DFT results

## SiO<sub>2</sub> glass with six Si atoms per OH group (represented by Si<sub>36</sub>O<sub>75</sub>H<sub>6</sub>), reaction Si-O + H2O → Si-OH + H-O of one molecule with one Si-O bond, mean value for 3 representative bonds
PBE0-D3(BJ) on r²SCAN+rVV10 geometries results
remark: barely checked against measurements; the glass is a bond-switching model; probably about 0.2 eV too low, to judge by coupled cluster on molecules
ΔE‡ (relative to the separated gas molecule and glass): 1.26 eV
ΔE‡ relative to the molecule's lowest minimum beside the bond: 1.65 eV

## monoclinic Al:HfO<sub>2</sub> (space group P21/c) with 12.5% Al on the cation sublattice, 3.12% compensating vacancies on the O sublattice and sequential dopant filling of adjacent cation layers perpendicular to the polar phase's c axis, no external stress, supercell composition Hf<sub>28</sub>Al<sub>4</sub>O<sub>62</sub>
HSE results
remark: not checked against measurements
direction-averaged optical permittivity: 4.08

## gas-phase reaction Al(CH3O)(CH3)2 → AlH(CH3)2 + HCHO
ωB97M(2)//PBE0-D3(BJ) results
remark: the same calculation in ωB97M-V missed its lab check on main-group barriers; the saddle lies below the separated products
ΔH‡_298 (single step): 189.5 kJ mol⁻¹

## Al(CH<sub>3</sub>)F<sub>2</sub>* on Al/Ir-terminated IrAl(110)
rev-vdW-DF2 results
shortest Al-Ir distance (adsorbate Al, surface Ir): 2.49 Å
nearest-neighbour distance from adsorbate Al to surface Al: 2.87 Å
shortest F-Al distance (adsorbate F, surface Al): 1.90 Å
Al-C bond length of the adsorbed species: 1.94 Å
C-H bond length of the adsorbed species: 1.10 Å
Al-F bond length of the adsorbed species: 1.83 Å

## GaAs (F-43m), recoiling As atom, bonded to 4 Ga, 144-atom cell at 0 K, kicked along [-0.08 -1 -0.75], 33° from pointing at a bonded neighbour, on a line that passes 0.6 Å from the As atom 4.0 Å ahead, one trajectory after a recoil of 24.8 eV
HSE06 on r²SCAN geometries results
remark: not checked against measurements
stored energy of the relaxed damage: 8.34 eV

## beta-silicon nitride, boron substitutional on silicon adjacent to a carbon substitutional on nitrogen (B<sub>Si</sub>–C<sub>N</sub>), charge -1, spin 1/2, on the N site with 3 Si at a mean 1.73 Å, about Cs symmetry, nucleus: N with 3 Si at 1.73 to 1.75 Å, 2.95 Å from the atom with the most spin, mean of 2 alike
HSE results
atomic p spin population ρ<sub>p</sub> (PAW sphere): 0.007 electrons

## alpha-gallium nitride, magnesium substitutional on gallium adjacent to a scandium substitutional on gallium (Mg<sub>Ga</sub>–Sc<sub>Ga</sub>), charge -1, Cs symmetry, local vibrational mode: the 2nd highest of 3, in a phonon gap
RPBE at r²SCAN's lattice results
remark: its lab check passed, but had no case like this
vibrational frequency in the harmonic approximation: 366 cm^-1

## aqueous-phase acidic hydrolysis of the silicon–nitrogen bond by H<sub>3</sub>O⁺ in silicon nitride modeled as the Si(OH)<sub>3</sub>-NH<sub>2</sub> cluster, no further explicit waters, etchant at 1 mol/L, associative path
PBE0-D3(BJ)/SMD//B3LYP-D4 results
remark: this method missed its lab check; with so few waters the separated reactants lie too high, so the etchant seems too reactive; ωB97M-V's Si-N barriers are far below those from measured etch rates
ΔG‡ at 25 °C (maximum rise in G from the reactants or any prior minimum): 77.5 kJ mol⁻¹
log10 of the per-bond transition state theory rate in s⁻¹ at 25 °C in 1 M etchant: -0.8

## Ru(0001), with a quarter layer of O in hcp hollows (2×2), N atom (bonded to 3 C, and to Ru of the surface; one of 2 alike) of intact adsorbed 1,3-dimethylimidazol-2-ylidene, coverage 0.99 per nm²
r²SCAN ΔSCF on r²SCAN+rVV10 geometries results
remark: its lab check passed, but had no case like this; a bond of the surface opens
N 1s core-level binding energy relative to E<sub>F</sub> (calibrated against one experimental peak): 400.52 eV

## initially bare (110) surface of rutile TiO<sub>2</sub> after exchanging 7.8 oxygen atoms per square nanometer for 2 chlorine atoms apiece, reaction O(surface) + 2 HCl(g) → 2 Cl(surface) + H2O(g), in-plane supercell area: 1.15 nm2
rev-vdW-DF2//r²SCAN+rVV10 results
remark: not checked against measurements; a rebuilt layer, which a real surface needn't reach; sensitive to the slab's thickness
average ΔE of reaction over the coverage range from zero to the present coverage: -0.22 eV
interval-averaged reaction energy (coverage from 5.2/nm² to the current coverage): 0.48 eV

## HZO (HfZrO<sub>4</sub>) (No. 7), missing oxygen atom adjacent to a missing oxygen atom (V<sub>O</sub>–V<sub>O</sub>), polar o-phase, Hf/Zr on alternating (001) planes, q = -2, first O site: 2 × Hf at 2.04–2.13 Å, 1 × Zr at 2.17 Å, second O site: 2 × Hf at 2.13–2.25 Å, 2 × Zr at 2.13–2.26 Å
r²SCAN results
remark: the vacancy's electrons may be shared out unevenly
Bader charge on a single Hf atom at 1.6 Å from the defect centre: 1.87 e
Bader charge on a single Zr atom at 2.1 Å from the defect centre: 2.09 e
Bader charge on a single O atom at 2.3 Å from the defect centre: -1.35 e
Bader charge on a single Zr atom at 2.5 Å from the defect centre: 1.77 e
Bader charge on a single O atom at 2.5 Å from the defect centre: -1.37 e
mean Bader charge per atom for 2 O atoms lying 2.8 Å from the defect center: -1.35 e

## zinc telluride (ZnTe) (No. 216), Li interstitial at the (111) coherent twin boundary, rotational twin, charge state +1
HSE06 on r²SCAN geometries results
remark: not checked against measurements
minimum segregation energy over sites in the planar fault, for the side of the polar fault on which the defect has the lower energy, negative if bound to the fault: -0.028 eV

## Cl on the Si site at the Σ11 (113)[1-10] symmetric tilt grain boundary in fluorite CoSi<sub>2</sub>, solute concentration at the boundary of 1 atom/0.94 nm²
r²SCAN results
remark: not checked against measurements; may not be fully relaxed; the host has moments that may be an artifact; the fracture surfaces are metastable
Rice-Wang change in work of separation per solute atom, solute at its most stable site on either fracture surface (negative if embrittling): -3.50 eV
change in work of separation per unit area (solute at its most stable site on either fracture surface): -0.60 J/m^2
surface segregation energy from a substitutional site in bulk CoSi<sub>2</sub>, solute at its most stable site on either fracture surface (negative if bound): -4.76 eV

## aqueous-phase Si–O bond scission in the SiO<sub>2</sub> cluster model Si(OSiH<sub>3</sub>)(OH)<sub>2</sub>-OSiH<sub>3</sub> by HF in the presence of H<sub>3</sub>PO<sub>4</sub>, 3 extra explicit H2O, [preassociated etchant] = 1 M, associative mechanism
ωB97M-V/SMD//B3LYP-D4 results
remark: this method missed its lab check
in vacuo electronic energy contribution to the free energy of activation at 25 °C: -54.3 kJ mol⁻¹
continuum solvation component of the Gibbs free energy barrier at 25 °C: 37.9 kJ mol⁻¹
zero-point vibrational energy (ZPVE) contribution to the Gibbs energy of activation at 25 °C: 13.0 kJ mol⁻¹
thermal enthalpy component of the free energy barrier at 25 °C: -4.1 kJ mol⁻¹
entropic barrier −TΔS‡ at 25 °C: 68.1 kJ mol⁻¹

## antipolar orthorhombic Pbca ZrO<sub>2</sub> with cation fractions of 3.12% lanthanum and 3.12% niobium, 0 GPa, Zr<sub>30</sub>LaNbO<sub>64</sub> quasirandom supercell, single configuration
LDA results
remark: not checked against measurements
shortest lattice parameter of the pseudocubic cell: 5.003 Å
intermediate pseudo-cubic cell parameter: 5.044 Å
max(a<sub>pc</sub>, b<sub>pc</sub>, c<sub>pc</sub>): 5.219 Å

## hydroxylated monoclinic ZrO2(-111), with 4.5 bridging OH per nm², reaction O-H* + MoCl5 → O-MoCl4* + HCl at a full inhibitor layer of (dimethylamino)trimethylsilane (bound by SiMe3(NMe2) + H* → SiC3H9* + C2H7N; 3.0 per nm²), less one molecule per cell,, 1.33 nm² cell, gas at 10 Pa
transition-state theory on optB88-vdW//r²SCAN+rVV10 results
remark: not checked against measurements; from a constrained structure, not a true saddle; with estimated vibrations
log10 of net reaction events per site per second at 250 °C, disregarding competing reactions: 4.1
log10 of net reaction events per site per second at 400 °C, disregarding competing reactions: 4.1
log10 of net reaction events per site per second at 550 °C, disregarding competing reactions: 4.0

## polar o-phase (Pca21) Hf<sub>0.5</sub>Zr<sub>0.5</sub>O<sub>2</sub> (111) layer between two grounded V (111) contacts, 6 cation layers thick, ordered alloy, bcc V strained to match the film, abrupt interfaces, single domain, polarization referenced to cubic fluorite
spin-polarized r²SCAN+rVV10 on geometries relaxed without spin results
remark: the same calculation in HSE06 missed its lab check; an electrode reconstructed
n-type Schottky barrier with polarisation pointing away from the interface: 0.92 eV
conduction-band offset from the electrode Fermi level (P toward the interface): 1.12 eV
hole barrier height for polarization directed away from the interface: 3.66 eV
hole Schottky barrier height with polarization pointing toward the interface: 3.45 eV

## polar orthorhombic HfO<sub>2</sub> doped with 75% Zr (cation-site basis), dopant-ordered by filling adjacent cation planes perpendicular to the Pca2_1 c axis in turn, no external stress, supercell composition Zr<sub>24</sub>Hf<sub>8</sub>O<sub>64</sub>
r²SCAN+rVV10 results
remark: not checked against measurements
arithmetic mean of the Voigt and Reuss bulk moduli: 217 GPa
shear modulus (Voigt–Reuss–Hill average): 113 GPa

## F on O's site in amorphous InGaZnO4 of low density (4.75 g/cm³), at an O site originally bonded to Zn at 1.95 Å, Zn at 2.00 Å, Zn at 2.05 Å, In at 2.06 Å, Fermi level at the conduction band minimum, against ½F2 and ½O2
HISS results
remark: a learned potential made the glass; not checked against measurements; one site in one model
formation energy in charge state +1: -0.74 eV
formation energy in charge state -1: 0.62 eV

## B in place of one N atom 0.8 Å below the N-terminated ε-TaN(10-11) surface
rev-vdW-DF2 results
remark: this method missed its lab check on pure metals
substitution energy (B taken from gaseous BH3 minus 3/2 H2, N returned to gaseous NH3 minus 3/2 H2): 0.81 eV
segregation energy relative to the equivalent site 4.8 Å below the surface (negative if this site is favored): -0.20 eV

## Os (P63/mmc), free-standing 0.43 nm thick (0001) film, 2 atomic layers
r²SCAN results
remark: not checked against measurements
per-atom excess energy E<sub>exc</sub> vs. bulk (0 K): 1.222 eV per atom
(E − E<sub>bulk</sub>)/A at 0 K (A the nominal surface area): 3.01 J/m^2

## first transition state in the aqueous cleavage of the Si-H bond of Si(GeH3)3-H (a cluster model of SiGe) by HF2⁻, 3 further explicit waters, etchant at 1 mol/L, associative path; at this point: Si-F forms and 2 H transfers
B3LYP-D4/C-PCM results
interatomic distance r(Si-H) for the bond to the departing group: 1.484 Å
modulus of the imaginary frequency ω<sub>i</sub>: 161 cm^-1
forming Si–F bond distance: 2.158 Å
bond angle between the attacking and departing groups: 80 deg

## thermal ALD recipe for IrSi (pulse order: Ir(CH<sub>2</sub>CHCH<sub>2</sub>)(CO)<sub>3</sub>, SiHCl<sub>3</sub>, H<sub>2</sub>) on IrSi(011) with Si surface termination (b < a < c cell), doses: 10 Pa for 2 s then 100 Pa for 10 s then 100 Pa for 10 s, with 5 s purges
a mean-field microkinetic model on rev-vdW-DF2 (worse than guessing on published processes) results
remark: this model missed its lab check; growth from the precursor alone may be false; the model has no sink for the precursor's carbon, so any that stays limits growth; no growth of IrSi, with solid C favoured; that may be false, as this functional puts deposition too far uphill
net Ir growth per cycle at 100 °C: 0.00 atoms/nm²
net Si growth per cycle at 100 °C: 0.00 atoms/nm²

## amorphous indium gallium zinc oxide with an atomic ratio of In:Ga:Zn = 1:1:2, O atom (neighbours Zn at 1.95 Å (which has 4 O), Zn at 1.99 Å (4 O), In at 2.18 Å (5 O), In at 2.40 Å (5 O); 2.5 Å from the defect) at interstitial H (charge 0; as H on metal; nearest metals Zn at 1.7 Å, Zn at 1.7 Å, Ga at 2.7 Å, Zn at 3.1 Å and In at 3.2 Å)
HSE06 on r²SCAN geometries results
remark: a learned potential made the glass; the structure isn't a minimum in HSE06; this form is never the stable one in HSE06
contact hyperfine parameter for O-17: -21.9 MHz
smallest-magnitude principal value of the ¹⁷O hyperfine tensor: -3.8 MHz
principal ¹⁷O HFCC (middle in magnitude): -4.2 MHz
largest-magnitude principal value of the ¹⁷O hyperfine tensor: -57.6 MHz

## titanium monosilicide (TiSi) (No. 62), suspended (010)-oriented film, 0.73 nm in thickness,, number of atomic layers: 4, T: 300 K, transport axis: [001]
PBEsol on rescaled r²SCAN geometries results
remark: not checked against measurements
G<sub>ball</sub>/W: 2.51 G₀/nm
specific ballistic conductance G<sub>b</sub>/A: 0.269 ×10¹⁵ S/m²
ballistic conductance per unit area relative to bulk: 1.10
conductivity relative to bulk at the same constant relaxation time: 0.568

## IrBr(CO)⁻ formation through loss of neutral CO in DEA to gaseous IrBr(CO)<sub>2</sub>
B2GP-PLYP-D3(BJ)//ωB97X-D3(BJ) results
remark: not checked against measurements
thermodynamic threshold (T = 0 K): -0.68 eV

## InGaZnO<sub>4</sub>:Sn (R3m) at a doping concentration of 4.9×10²⁰ cm⁻³ (4% of In replaced), crystalline, Ga and Zn in distinct layers, ordered neutral dopants, lattice constants fixed at pristine r2SCAN values, SOC neglected
LAK on r²SCAN geometries results
remark: not checked against measurements
impurity scattering potential for electrons (rms matrix element times cell volume) at q = 0.50 Å⁻¹ and 0.80 eV from the conduction band edge: 77 eV Å³

## gas-phase reaction Si(NEt2)4 → Si(NHEt)(NEt2)3 + C2H4
ωB97M(2)//PBE0-D3(BJ) results
remark: not checked against measurements
ΔH^‡(298 K), single step: 288.4 kJ mol⁻¹

## gas-phase dipolar dissociation e⁻ + Ru(C<sub>2</sub>H<sub>4</sub>)(CO) → Ru(CO)⁻ + C<sub>2</sub>H<sub>4</sub>⁺ + e⁻
ωB97M-V//ωB97X-D3(BJ) results
remark: not checked against measurements; a ground state's spin is unsure
thermodynamic threshold (T = 0 K): 10.62 eV

## gas-phase dissociation CoCp(CO)⁺ → CoCp + CO⁺
ωB97M-V//ωB97X-D3(BJ) results
remark: not checked against measurements; a ground state's spin is unsure
dissociation energy (T = 0 K): 8.76 eV

## near-interface O vacancy with 2 N substituted for 2 O beside it, for amorphous SiO<sub>2</sub> on amorphous InGaZnO<sub>4</sub>, at a depth of 0.8 Å in amorphous InGaZnO<sub>4</sub> from interface 1
HSE results
remark: one site in one model; a metastable level; includes a wider rearrangement of the stack; an unsure charge correction; this method missed its lab check
thermodynamic charge-state transition energy (+3/+2) measured from the valence band top of amorphous InGaZnO<sub>4</sub>: 2.05 eV
thermodynamic charge-state transition energy (+2/+1) measured from the valence band top of amorphous InGaZnO<sub>4</sub>: 1.14 eV

## gas-phase reaction SnMe2Cl2 → SnMeCl2 + Me
a collision-limit estimate on PBE0-D3(BJ) results
remark: not checked against measurements
upper limit of log10 k∞ (k∞ in s⁻¹) at 200 °C: -11.9
upper limit of log10 k∞ (k∞ in s⁻¹) at 300 °C: -6.6
upper limit of log10 k∞ (k∞ in s⁻¹) at 400 °C: -2.8